[PBEsol] MgCu2O4 in Imma, neutral Cu vacancy (6-fold site), 28-atom cell, from the pure elements: E_f = 4.42 eV
[PET-OMAD-S (machine-learned potential)] Cd3ZnSe3Te in Pm, neutral Zn-on-Cd antisite (site 1 of 3), 32-atom cell, from the pure elements: E_f = -0.10 eV
[MS1] InGaAs2 in R3, neutral V(In) (site 2 of 2), 32-atom supercell, referenced to the pure elements (remark: doubtful: it includes the strain energy of another functional's geometry): E_f = 2.01 eV
[HSE06] Ac2SH4 in R-3m, neutral V(S), 49-atom supercell, referenced to the pure elements (remark: doubtful: it includes the strain energy of another functional's geometry): E_f = 4.79 eV